Q: What does HSE give for Fr2Ag4Cu2TeS3 (space group Cm)?
A: The average volume per atom is 34.8 Å³ per atom.

Task: estimate the MACE-MPA-0 (machine-learned potential) result for Ir2Rh2Zn2AlIn (space group P-42m).
Answer: average volume per atom 14.6 Å³ per atom

Task: estimate the GGA-PBEsol result for Al4PAs3 (space group P3m1).
Answer: average volume per atom 22.2 Å³ per atom

Q: What does GGA-PBEsol give for In4TeS3 (space group Fmm2)?
A: The average volume per atom is 26.2 Å³ per atom.